Calculated properties

[HISS] O vacancy near the interface of Hf₀.₅Zr₀.₅O₂/SiO₂ on Si(001), 1.7 Å into the amorphous Hf0.5Zr0.5O2 from interface 2, the first interface of SiO2 with Hf0.5Zr0.5O2, at a site bonded to 3 Hf, Fermi level at the VBM of Si, against O2 molecules (remark: one site in one model; not checked against measurements): formation energy, charge state +1 = 5.32 eV, formation energy, charge state 0 = 6.15 eV
[HSE] c-Si, Crᵢ–Zn_Si pair, charge 0, spin 2, about Cs symmetry, nucleus: Si with 4 Si at 2.33 to 2.42 Å and 1 Cr at 2.54 Å, 2.54 Å from the atom with the most spin, mean of 2 alike: spin-up minus spin-down electron count in the atom's Voronoi cell = 0.064 electrons, s contribution to the site's PAW-sphere spin magnetisation = -0.003 electrons, spin-up minus spin-down p occupation in the atom's PAW sphere = 0.009 electrons, atomic d spin population ρd (PAW sphere) = 0.007 electrons
[r²SCAN] In-Ga-Zn oxide (amorphous, 3:2:1 metal atomic ratio), O atom (bonded to 2 In and 1 Ga at 1.81 to 2.16 Å), defect-free, quenched sample 3 (remark: such values missed their lab check; a learned potential made the glass): ¹⁷O quadrupolar coupling constant C_Q = 5.34 MHz, electric-field-gradient (EFG) asymmetry η = 0.29
[HSE06 on r2SCAN geometries] amorphous In-Ga oxide (In:Ga = 1:1), O atom (bonded to 1 In and 2 Ga; to 2 In and 2 Ga without the defect; 2.46 Å from the defect) at an O vacancy holding one H (charge +1; as H on metal; the missing O was bonded to 1 In and 2 Ga; nearest metals Ga at 1.9 Å, In at 2.3 Å, Ga at 2.8 Å, In at 3.5 Å and In at 3.6 Å) (remark: such values missed their lab check; a learned potential made the glass): ¹⁷O quadrupolar coupling constant C_Q = 5.60 MHz
[RPBE//rev-vdW-DF2] HCOOH on Mo(110) with 5.3 preadsorbed I atoms per nm², 1.12 nm² cell (remark: the same calculation in rev-vdW-DF2 missed its lab check on clean surfaces): adsorption energy (negative values indicate binding) = 0.47 eV, ΔΔE_ads vs. clean surface (positive = weaker binding) = 1.14 eV
[CCSD(T) with measured sublimation enthalpies] the reaction WCl6(g) → W(s) + 3 Cl2(g): enthalpy change of the reaction at 298 K = 5.73 eV
[r2SCAN+rVV10] Si₅₂N₅₆H₁₆ model of Si-rich a-SiN:H with 13% hydrogen content, reaction Si-N + HBr → Si-Br + H-N of one molecule with one Si-N bond, at one 1.74 Å bond picked for a low transition state and for a low product, with the attacked Si bonded to 2 N and 2 Si, and the leaving N to 1 H and 2 Si at angles of 113° and 138° to the bond (remark: this method missed its lab check on reaction energies; the glass is a bond-switching model; the attacked bond doesn't fully break): energy of reaction from the separated gas molecule and glass, negative when energetically favored = -0.65 eV
[r2SCAN on HSE06 geometries] monoclinic ZrO₂ (space group No. 14), Fᵢ–Cl_O pair, charge -1, spin 1/2, on the O site with 3 Zr at a mean 2.09 Å, about C1 symmetry, nucleus: O with 4 Zr at 2.13 to 2.23 Å, 2.17 Å from the atom with the most spin: ¹⁷O quadrupole coupling constant = -0.90 MHz, spin-up minus spin-down electron count in the atom's Voronoi cell = 0.034 electrons
[r2SCAN+rVV10 with HSE06 band edges + a hydrogenic model with r2SCAN's band mass] ordered AlSb₀.₇₅As₀.₂₅ (space group No. 215), C_Sb, an ordered alloy (remark: spin-orbit coupling matters here, and is left out; this method missed its lab check): (-/0) level relative to the valence band maximum = 0.06 eV, (-/0) level's depth below the conduction band minimum = 1.36 eV
[r2SCAN ΔSCF on r2SCAN+rVV10 geometries] AlN(0001) with 0.75 F per top-layer Al atom, Al atom (bonded to 2 C and Cl, and to F of the surface) of intact adsorbed AlMe2Cl, coverage 1.00 per nm² (remark: its lab check passed, but had no case like this; the slab has an unscreened polarization field; at best metastable, as a reacted form is lower; a bond of the surface opens): core-hole screening contribution to the Al 2p3/2 BE shift relative to the substrate signal = 0.61 eV
[r2SCAN on HSE06 geometries] ordered Hf₀.₅Zr₀.₅O₂ (space group No. 7), Sc_Hf–Ga_Hf pair, polar orthorhombic phase, Hf and Zr in alternate (001) planes, charge -1, spin 1/2, about C1 symmetry, nucleus: Zr with 7 O at 2.02 to 2.34 Å, 2.34 Å from the atom with the most spin (remark: this charge is never the stable one; the isotropic part is numerically unsure by about 3 MHz; the isotropic part lacks core polarization; in a test radical the isotropic part was over 25% off the all-electron value): ⁹¹Zr isotropic hyperfine coupling constant = 5.28 MHz
[r²SCAN] ScN (space group No. 225), (100) cleavage, cut between atomic planes 2.25 Å apart, with Sc and N outermost on both sides (remark: not checked against measurements): relaxed cleavage energy (sum over both faces, 1×1 cell) = 2.70 J/m², ideal work of separation W_sep to create two unrelaxed surfaces = 2.76 J/m², σ_max of the rigid traction–separation curve = 22.0 GPa, separation δ at maximum traction = 0.45 Å, rigid W_sep per broken bond = 0.87 eV
[r2SCAN on r2SCAN+rVV10 geometries] hydroxylated α-Al₂O₃(0001) slab carrying 15.3 bridging OH groups per square nanometer of surface, C atom (in C2H5Ga; bonded to 2 H, C and Ga) of the adsorbed product of the step O-H* + O-GaEt2* → (O)2GaEt* + C2H6 (earlier: GaEt3 binds at O-H and loses Et as C2H6), coverage 0.73 per nm² (remark: the product may have lower forms): ground-state partial charge on C from Bader analysis = -0.34 e, Bader charge on core-ionised C, counting the hole's positive charge = -1.15 e, screening electrons gained by the adsorbate with the core hole (Bader count, which overstates charge transfer) = 0.20
[r2SCAN on r2SCAN+rVV10 geometries] clean (010)-oriented NiSi surface (Pnma convention, b shorter than a and c), surface Si atom (bonded to 4 Ni and Si, and to B of the adsorbate; 0.1 Å below the adsorbate-free surface's top heavy atom) beside intact adsorbed BH3, coverage 0.89 per nm² (remark: the thin slab distorts; the surface is metastable, as it has a lower form): ground-state partial charge on Si from Bader analysis = 0.84 e, Bader charge on core-ionised Si, counting the hole's positive charge = -0.16 e
[r2SCAN+rVV10] GaN (0001) face bearing NH₃ on one in four first-layer Ga atoms and NH₂ on all the others, etch step *Ga + *NH2 + HF(g) + H2O(g) → *Ga-F + H2O(g) + NH3(g) (HF turning NH2 into NH3, with H2O as the proton's relay), 1.05 nm² cell (remark: not checked against measurements; the polar slab has an unscreened field): co-adsorption energy of both molecules before reaction (negative if bound) = -1.06 eV, reaction energy ΔE = E(separated products) − E(separated reactants) = -1.29 eV, energy of the adsorbed product state with respect to the separated reactants = -0.34 eV
[r2SCAN+rVV10] Ir(111) with no preadsorbed species, band of the C-H stretch of CH3 bonded to N (the highest in wavenumber of 3 such; 2 modes per cell) at the reacting site before the step NMe2* + H* → HNMe2 (earlier: HNMe2 dissociates at a bond to H), 1.0 nm² cell: average interatomic distance in the bonds that stretch = 1.096 Å, k∥ (Cartesian, interatomic, along the bond) = 28.9 eV/Å²
[PW6B95-D3(BJ)//ωB97X-D3(BJ)] oxygen atom transfer between PtCl₂(CO)₂ and N₂O to give PtOCl₂(CO)₂ and N₂ in the gas phase (remark: the same calculation in ωB97M-V missed its lab check on activation energies; a lower saddle may exist; strong spin-orbit coupling is left out; a far lower saddle may exist): TS enthalpy relative to isolated reactants (triplet surface, T = 298 K) = 310.6 kJ/mol
[RPBE//rev-vdW-DF2] reaction Al(C2H5)* → Al* + C2H5* on Al/Cu-terminated θ-CuAl2(101): activation barrier relative to the adsorbed reactant = 0.95 eV
[r²SCAN] TiSi₂ (space group No. 63), helium trapped by the silicon vacancy, the lowest of the inequivalent Si sites, He next to 6 Ti and 6 Si (remark: rough, from a coarse k-mesh): relaxation volume ΔV_rel = 0.8 Å^3
[ωB97X-D3(BJ)] gas-phase formation of SiBr₃OCH₂CH₃ and HBr from SiBr₄ and CH₃CH₂OH by protonolysis: S(TS) − S(separated reactants) at 298 K and 1 bar on the singlet spin surface = -171.1 J/(mol K), ΔE_ZPE (singlet TS minus separated reactants) = -0.1 kJ/mol
[ωB97M-V/C-PCM//B3LYP-D4] the aqueous oxidation of the Si-Ge bond of SiH2-Ge on an edge of a ten-atom cage cut from silicon and capped with H, as on a (100) face, with Si elsewhere (a cluster model of SiGe) by H2O2, 3 further explicit waters, etchant at 1 mol/L, multistep oxidation (remark: this method missed its lab check): Gibbs energy change ΔG for forming the prereaction complex from the separated reactants at 25 °C = 38.4 kJ/mol, ΔG(INT) vs. separated reactants (adduct, 25 °C) = 109.3 kJ/mol, Gibbs energy of the second transition state relative to the separated reactants, Ge-O forms, Si-Ge breaks, O-O breaks and 2 H transfers, 25 °C = 126.3 kJ/mol, ΔG of the product complex vs. separated reactants (25 °C) = -368.9 kJ/mol
[rev-vdW-DF2//r2SCAN+rVV10] bare rutile SnO2(110), ligand transfer O* + COCl2 → O-COCl* + Cl*, which hands Cl to a top Sn atom (originally bonded to 5 O), 1.29 nm² cell (remark: not checked against measurements; sensitive to the slab's thickness): barrier height measured from the initial state of the reaction path = 0.18 eV, ΔETS (relative to the separated reactants) = -0.63 eV, reverse barrier = 1.81 eV
[r2SCAN+rVV10 + harmonic transition-state theory on rescaled r2SCAN geometries and vibrations] VC (space group Fm-3m), F migration by the interstitial mechanism, at rest F takes a site of C and pushes that atom out, under 1 bar of F2, as if the solution stayed dilute and no compound formed (remark: not checked against measurements; run without spin, though r2SCAN would give the crystal moments; the small cell strains the saddle, raising its energy; a lower path may have been missed): common logarithm of the permeability coefficient in atoms per metre per second at 100 °C = -36.3, common logarithm of the permeability coefficient in atoms per metre per second at 400 °C = -11.5, common logarithm of the permeability coefficient in atoms per metre per second at 800 °C = 0.0
[r2SCAN with HSE06 band edges] Si₂CN₄ (space group No. 41), Ni_Si, with the pure elements as reservoirs (remark: not checked against measurements): energy of defect formation with the Fermi level at the gap centre = 4.96 eV, ground-state defect charge for EF − EV = Eg/2 = -1 e
[HSE06-D3(BJ)//r2SCAN+rVV10 with a ωB97M-V cluster correction] β-Si₃N₄(10-10) slab capped with 4.5 NH₂/nm² and 4.5 NH/nm², etch step (*N)Si(OH)3 + H2O(g) → *NH + Si(OH)4(g) (H2O breaking the last Si-N back bond; once the site has reacted with 2 H2O; the site also has a dative bond to *NH2), 1.32 nm² cell (remark: r2SCAN+rVV10 missed its lab check on barriers; a barrierless path may exist; a higher saddle may lie on the way; a lower path may exist): activation barrier relative to the adsorbed reactants = 1.25 eV, ΔETS vs. isolated reactants = 0.57 eV, ΔE‡_rev (adsorbed products → TS) = 2.11 eV, max(E_later − E_earlier) over all pairs of states on the reaction pathway, desorption included = 1.42 eV
[LAK on r2SCAN geometries] In-Ga-Zn oxide (amorphous, 1:3:2 metal atomic ratio), Zn atom (bonded to 5 O; 2.34 Å from the defect) at interstitial H (charge +1; as a hydroxyl; nearest metals Zn at 2.3 Å, In at 2.6 Å, Ga at 2.8 Å, Zn at 2.9 Å and Ga at 2.9 Å) (remark: such values missed their lab check; a learned potential made the glass; includes a lasting rearrangement of the glass): ⁶⁷Zn quadrupole coupling C_Q (eQV_zz/h) = 16.9 MHz
[HSE06 on r2SCAN geometries] amorphous oxide of In and Ga in the atomic ratio 1:2, O atom (neighbours Ga at 1.88 Å (which has 5 O), Ga at 2.08 Å (5 O), In at 2.17 Å (5 O), In at 2.34 Å (5 O); 1.56 Å from the defect) at an O vacancy (charge +2; the missing O was bonded to 2 In and 1 Ga; nearest metals Ga at 2.0 Å, In at 2.1 Å, In at 2.5 Å, In at 3.0 Å and In at 3.2 Å) (remark: such values missed their lab check; a learned potential made the glass): ¹⁷O quadrupolar coupling constant C_Q = 1.76 MHz, electric-field-gradient (EFG) asymmetry η = 0.07
[r2SCAN molecular dynamics] bare non-crystalline InGaZnO₄, one impact of a neutral 5 eV H atom, incident along the normal, aimed at a point 0.1 Å from the highest In atom, on a line that passes 1.69 Å from O at the top and 0.10 Å from In 1.2 Å below the top, slab at 0 K, depths below the host's highest atom, negative above it (remark: one trajectory, not a mean; a learned potential made the glass): nearest-neighbor distance of the projectile at t = 12.4 fs = 2.06 Å, nearest-neighbor distance of the projectile at t = 14.5 fs = 2.48 Å, nearest-neighbor distance of the projectile at t = 16.6 fs = 2.96 Å
[harmonic transition-state theory on r2SCAN+rVV10//rev-vdW-DF2] cyclo[C(CH₂CH₃)(SiI)CHCHCHCH]* + * → cyclo[C(CH₂CH₃)(Si)CHCHCHCH]* + I* on CoSi₂(110) (Co/Si-terminated) (remark: the same calculation in rev-vdW-DF2 missed its lab check on barriers): log10 of the forward rate coefficient in s⁻¹ at 200 °C = 8.0, log10 of the forward rate coefficient in s⁻¹ at 300 °C = 9.0, log10 of the forward rate coefficient in s⁻¹ at 400 °C = 9.6, log10 kb (s⁻¹ per site, unit coverages) at 300 °C = 4.0
[HSE] rhombohedral LaAlO3 (space group R-3c), Mg on Al's site next to a vacancy of Al, in its lowest form at each charge (remark: rough, as the host's stress is far from linear; not checked against measurements): defect relaxation volume in charge state -2 at EF = E_VBM = 13.5 Å^3, Ω_rel for q = -2 with EF at the conduction-band minimum = 16.4 Å^3, dΔE_f/dε for (001) in-plane biaxial strain (positive in tension), q = -2, εF = 0 at the VBM = -341 meV/%, lowest slope of formation energy vs. tensile strain among defect orientations, uniaxial stress along [100], charge -2, Fermi level at the valence band maximum = -98 meV/%, max ∂E_form/∂ε for [100] uniaxial stress, tension positive, maximum taken over orientations, charge state q = -2, εF = VBM = -56 meV/%
[r2SCAN+rVV10] wurtzite Al₀.₆₇Sc₀.₃₃N(0001) capacitor with short-circuited Mo(110) electrodes, 8 cation planes thick, ordered alloy with zigzag chains of the rarer cation, bcc Mo strained to fit the film, abrupt single-domain model, with W in place of the metal of the electrode's first plane at its top interface, polarized away from the top interface, planes counted from the interface that the polarization points away from (remark: not checked against measurements): plane-resolved DOS at E = EF in cation plane no. 1 = 0.050 per eV per cation, plane-resolved DOS at E = EF in cation plane no. 2 = 0.0052 per eV per cation, plane-resolved DOS at E = EF in cation plane no. 3 = 0.00067 per eV per cation, plane-resolved DOS at E = EF in cation plane no. 4 = 0.00011 per eV per cation, plane-resolved DOS at E = EF in cation plane no. 5 = 0.00024 per eV per cation, plane-resolved DOS at E = EF in cation plane no. 6 = 0.0013 per eV per cation
[HSE] an interstitial O2 molecule in amorphous Ga-Zn oxide (Ga:Zn = 1:1), at a site beside a void where it rests at charge 0 as a triplet O2 molecule, with O bonded to Zn at 2.33 Å, and O bonded to no metal, Fermi level at the conduction band minimum, against O2 gas (remark: a learned potential made the glass; not checked against measurements, and a related check on crystals missed; without dispersion; one site in one model): formation energy of the defect in the 0 charge state = 0.79 eV, formation energy of the defect in the -1 charge state = -0.60 eV